First-principles data

1. InGaZnO4 (amorphous), reaction In-O + H2O → In-OH + H-O of one molecule with one In-O bond, for one 2.13 Å bond chosen for a low-energy transition state, attacked In bonded to 5 O, leaving O bonded to 1 Ga and 2 In at 94° and 120° to that bond: r²SCAN+rVV10 (remark: barely checked against measurements; a learned potential made the glass; probably about 0.2 eV too low, to judge by coupled cluster on molecules; the search is unsure in glasses with a metal; the attacked bond doesn't fully break) transition-state energy (relative to the free gas and the empty glass) -0.02 eV